SiCl₄* → SiCl₃* + Cl* elementary reaction on Si-terminated TaSi₂ ((10-12) facet) with an Cl precoverage of 7.9 per nm², slab cell with a surface area of 1.53 nm²
functional: harmonic transition-state theory on rev-vdW-DF2
remark: this method missed its lab check on clean surfaces' barriers; the layer has a lower arrangement that the search missed; the barrier may be too high, as the path starts above the reactants' lowest state; the surface itself rearranges; counts from the reactant's rearranged layer; the top may be too high, as its layer is in a higher form than the reactant's; may include a further rebuilding of the surface; DFT didn't follow the whole path; may be too fast, as any rise to the separated fragments isn't counted
log10 of the reaction probability per collision from the gas (300 °C, if the layer doesn't block it): -20.0